## KAuTe (Cmcm)
r2SCAN+rVV10 results
static ε_r: 8.2

## Na2Be3Al2F14 (P1, no. 1)
r2SCAN+rVV10 results
static ε_r: 4.0

## BaNiO2 (Cmcm, no. 63)
r2SCAN+rVV10 results
static ε_r: 23.4

## In2S3 (Ia-3, no. 206)
r2SCAN+rVV10 results
static ε_r: 16.0
lab value: In2S3 (I41/amd): static permittivity 13.5

## PtZrSe4 (P-3m1, no. 164)
r2SCAN+rVV10 results
static ε_r: 29.1

## Mg2TiO4 (R3m, no. 160)
DFT (r2SCAN) results
static ε_r: 11.8
lab value: Mg2TiO4 (phase not stated): static permittivity 14 (ceramic, at 1 MHz)

## Cs2AgBiCl6 double perovskite (Fm-3m)
r2SCAN+rVV10 results
static ε_r: 10.1

## AlRhO3 (R3m, no. 160)
DFT (r2SCAN) results
static ε_r: 9.9

## KSnAs (R3m, no. 160)
HSE06+D3 results
static ε_r: 10.7

## Lu2ZnS4 (Pnma, no. 62)
DFT (r2SCAN) results
static ε_r: 13.1

## Na2ThF6 (P321, no. 150)
DFT (r2SCAN) results
static ε_r: 14.5

## PbHgSnTe3 (R3m, no. 160)
r2SCAN+rVV10 results
static ε_r: 46.5

## K2BeZnAs2 (Pmmn, no. 59)
r2SCAN+rVV10 results
static ε_r: 9.8

## β-KBiP2Se6
r2SCAN+rVV10 results
static ε_r: 20.3

## CsNaAc2O4 (P63/mmc, no. 194)
DFT (r2SCAN) results
static ε_r: 20.4

## Na2TiO2S (C2/c, no. 15)
hybrid DFT (HSE06) results
static ε_r: 11.4